Simulation summary

When C on O's site next to Sc on Hf's site in HfO2 [Pca21] (charge 0, spin 1/2, on the O site with 3 Hf at a mean 2.10 Å, about C1 symmetry, nucleus: Hf with 6 O at 2.09 to 2.36 Å and 1 C at 2.21 Å, 2.21 Å from the atom with the most spin) is calculated with PBEsol on HSE06 geometries (remark: this charge is never the stable one; the electron may be partly the host's own), the net spin within the atom's Voronoi cell is 0.058 electrons.

When gaseous [TaCl5]2 (name: tantalum pentachloride dimer) is calculated with G0W0@ωB97X-D3(BJ)//ωB97X-D3(BJ) (remark: not checked against measurements), the E_B of occupied level 7 (numbered from the HOMO, degenerate levels grouped) is 13.8 eV, the E_B of occupied level 8 (numbered from the HOMO, degenerate levels grouped) is 13.9 eV, the E_B of occupied level 9 (numbered from the HOMO, degenerate levels grouped) is 14.4 eV, the E_B of occupied level 10 (numbered from the HOMO, degenerate levels grouped) is 14.4 eV, the E_B of occupied level 11 (numbered from the HOMO, degenerate levels grouped) is 14.6 eV and the E_B of occupied level 12 (numbered from the HOMO, degenerate levels grouped) is 15.0 eV.

When W on Si's site in 3C-SiC [F-43m] (neutral, 2 unpaired electrons) is calculated with HSE06 (partly with r2SCAN force constants) + T-matrix and Boltzmann transport (remark: the same calculation in r2SCAN missed its lab check; leaves out scattering by the defect's spin or reorientation; from a small supercell, whose images affect the defect strongly), the lattice contribution to the thermal conductivity at 300 K with 1 × 10¹⁷ defects per cm³ is 537 W m-1 K-1, the lattice thermal conductivity κ_L (300 K, 1e18 defects/cm³) is 512 W m-1 K-1, the k_L (300 K, defect conc. 1e19 cm⁻³) is 404 W m-1 K-1 and the lattice heat conductivity for 1 × 10²⁰ defects per cubic centimetre at 300 K is 184 W m-1 K-1.

We ran PBEsol on HfO2 in the antipolar Pbca structure with a cation-site Ti doping level of 6.25% (ε_xx = ε_yy = +2% referred to the polar phase's (001) plane, this phase's own lowest-energy orientation, one SQS realization, Hf30Ti2O64) (remark: not checked against measurements) and found that its computed energy gap (counting any defect levels) is 2.97 eV.

We ran ωB97M-V/SMD//B3LYP-D4 on F⁻-assisted Ge–Si bond oxidation by H2O2 in water for the GeH(SiH3)2-SiH3 cluster model of SiGe (3 additional explicit water molecules, 1 M preassociated etchant, stepwise oxidation) (remark: this method missed its lab check) and found that its Gibbs free energy of the reactant complex relative to the separated reactants at 25 °C is 26.3 kJ/mol, its activation free energy from the separated reactants to the first transition state (Si–F bond formation) at 25 °C is 47.2 kJ/mol, its Gibbs free energy of the intermediate (bond intact) relative to the separated reactants at 25 °C is 35.4 kJ/mol, its Gibbs energy of the second transition state relative to the separated reactants (Ge-O forms, Si-O forms, Ge-Si breaks, O-O breaks and H transfer, 25 °C) is 91.9 kJ/mol and its Gibbs energy ΔG of the post-reactive complex relative to the reactants at infinite separation (25 °C) is -396.7 kJ/mol.

When gaseous SiCpH3 (name: (cyclopentadienyl)silane) is calculated with binary-encounter-Bethe (BEB) theory on G0W0 levels//ωB97X-D3(BJ) (remark: not checked against measurements), the rate coefficient for ionization by electron impact (Maxwell–Boltzmann distribution, k_BT_e = 2 eV) is 5.5e-16 m³/s, the rate coefficient for ionization by electron impact (Maxwell–Boltzmann distribution, k_BT_e = 3 eV) is 4e-15 m³/s, the rate coefficient for ionization by electron impact (Maxwell–Boltzmann distribution, k_BT_e = 5 eV) is 2.5e-14 m³/s and the rate coefficient for ionization by electron impact (Maxwell–Boltzmann distribution, k_BT_e = 10 eV) is 1.2e-13 m³/s.

When the reaction in which H2O2 in water oxidizes the silicon–germanium bond of the SiGe model cluster Si(OH)2F-GeH3 (3 additional explicit water molecules, 1 M etchant, stepwise oxidation) is calculated with PBE0-D3(BJ)/SMD//B3LYP-D4 (remark: this method missed its lab check; the change with temperature is unreliable; ωB97M-V's barriers for Ge and SiGe are far above those from measured etch rates), the base-10 logarithm of the per-bond Eyring rate in s⁻¹ at 80 °C and an etchant concentration of 1 mol L⁻¹ is 1.0.

When a carbon-on-sulfur substitution paired with a carbon-on-sulfur substitution (C_S–C_S) in 2H-MoS2 (2H structure, lattice constants fixed to experiment, defect charge -1, point group D_3h) is calculated with PBEsol, the length of the defect's C-C bond is 1.666 Å.

When an yttrium-on-zirconium substitution paired with the oxygen vacancy (Y_Zr–V_O) in monoclinic ZrO2 (charge 0, spin 1/2, on the O site with 3 Zr at a mean 2.09 Å, about C1 symmetry, nucleus: Zr with 7 O at 2.06 to 2.27 Å, 3.4 Å from the atom with the most spin) is calculated with PBEsol on HSE06 geometries (remark: not checked against measurements), the quadrupolar coupling constant of ⁹¹Zr is -26.6 MHz.

When the reaction Sc(Me-amd)Cp2(g) + Al(N(CH3)2)3(g) → ScAl(s) + 15/2 C2H2(g) + 5 HCN(g) + 17/2 H2(g) (Me-amd: N,N'-dimethylacetamidinate) is calculated with ωB97M(2) with measured sublimation enthalpies and rev-vdW-DF2's formation energy of the solid (remark: the same calculation in ωB97M-V missed its lab check), the heat of reaction at 298 K (ΔH) is 27.51 eV.

We ran optB86b-vdW on r2SCAN geometries on Pd impurity in molybdenum nitride MoN [#62] (chemical potentials bounded by the elemental phases or spontaneous vacancy formation, competing compounds not considered) (remark: not checked against measurements; the perfect host can distort, which makes this less sure; this route is in doubt) and found that its activation energy for interstitial diffusion at equilibrium under Mo-rich conditions, referenced to the most stable site is 7.06 eV and its activation energy for interstitial diffusion at equilibrium under N-rich conditions, referenced to the most stable site is 8.14 eV.

We ran harmonic transition-state theory on RPBE//rev-vdW-DF2 on the reaction Ti(N(CH3)2)2Cl2* → Ti(CH3NCH2)(N(CH3)2)Cl2* + H* on Si/Ti-terminated Ti5Si3(0001) (remark: the program warned about an electronic state; the barrier may be far too high, as the path may not begin at the reactant's lowest pose; it probably has a faster way to split) and found that its log10 of the forward rate constant in s⁻¹ at 200 °C is 6.9, its log10 of the forward rate constant in s⁻¹ at 300 °C is 8.0, its log10 of the forward rate constant in s⁻¹ at 400 °C is 8.7, its log10 of the reverse rate constant in s⁻¹ at 300 °C, per site at unit coverages is -0.8 and its log10 of the reaction probability per incident gas molecule at 300 °C is -3.3.

We ran HSE06 + transition-state theory with a kT/h prefactor on a Ge dangling bond back-bonded to three Ge atoms near the Al2O3/Ge(001) interface (0.6 Å into the Ge from interface 2, the lower (001) face of Ge against Al2O3, total charge -1, reaction: Ge-H + H in a bond of the channel → bare Ge + H2) (remark: one path at one site in one model; the bonds that change differ from those named; not checked against measurements) and found that its log10(k_forward [s⁻¹]), ZPE included, at 125 °C is 6.1 and its log10(k_forward [s⁻¹]), ZPE included, at 400 °C is 9.1.

When the reaction BF* + H* → HF* + B* on Ir(100) is calculated with rev-vdW-DF2 (remark: not checked against measurements), the ΔE_rxn (species adsorbed separately) is 1.68 eV.

When the gas-phase protolysis TaH3Cp2 + HI → TaH2Cp2I + H2 is calculated with transition-state theory with Eckart tunneling on PW6B95-D3(BJ)//ωB97X-D3(BJ) (remark: the same calculation in ωB97M-V missed its lab check on rates), the log10 of the high-pressure-limit rate constant (cm³ molecule⁻¹ s⁻¹) at 100 °C is -17.7, the log10 of the high-pressure-limit rate constant (cm³ molecule⁻¹ s⁻¹) at 200 °C is -16.6, the log10 of the high-pressure-limit rate constant (cm³ molecule⁻¹ s⁻¹) at 300 °C is -15.8 and the log10 of the high-pressure-limit rate constant (cm³ molecule⁻¹ s⁻¹) at 400 °C is -15.3.

When Si(C3H2O4)2(OH)2²⁻ (aq) (octahedral, singlet, ligand bound by 4 carboxyl O; ligand, in any protonation state: malonate) is calculated with B3LYP-D4/C-PCM with no outer waters, the r(O–H) for the most positive H is 0.966 Å, the zero-point vibrational energy (ZPVE) is 368.4 kJ/mol and the CN_Si is 6.